DFT results

According to PBEsol+D3(BJ), a (010)-oriented ZnHgBe2Se4 surface (space group Cm) (9.7 Å film) (remark: doubtful: it includes the strain energy of another functional's geometry) has a surface energy of 0.54 J/m².

According to HSE06 hybrid DFT, the (10-10) surface of In2AlAs3 (space group P-3m1) (6.8 Å film) (remark: doubtful: it includes the strain energy of another functional's geometry) has a surface energy of 0.33 J/m².

According to HSE06 hybrid DFT, a (001)-oriented CuY2Te surface (space group Cmcm) (8.7 Å film) (remark: doubtful: it includes the strain energy of another functional's geometry) has a surface energy of 0.97 J/m².

According to r2SCAN meta-GGA, a (001)-oriented ReO3-type calcium hexafluorozirconate surface (12.8 Å film) has a surface energy of 0.34 J/m².

According to DFT-LDA, a (001)-oriented ZnIr6Ti5 surface (space group Immm) (18.5 Å film) (remark: doubtful: it includes the strain energy of another functional's geometry) has a surface energy of 3.15 J/m².

At the HSE06 hybrid DFT level, a (001)-oriented Nb2Ti3 surface (space group I4/mmm) (7.3 Å film) (remark: doubtful: it includes the strain energy of another functional's geometry) shows a surface energy of 1.77 J/m².

According to GGA-PBEsol, the (100) surface of NaAgIn2Te4 (space group I-42m) (12.8 Å film) has a surface energy of 0.51 J/m².

At the PET-OMAD-S (machine-learned potential) level, a (110)-oriented Bi2SnCd surface (space group I-42d) (4.7 Å film) shows a surface energy of 0.32 J/m².